Simulation summary

When AgMnAuAsTe<sub>4</sub> (space group I-4, No. 82) is calculated with PET-OMat-S (machine-learned potential), the formation energy is -0.02 eV/atom.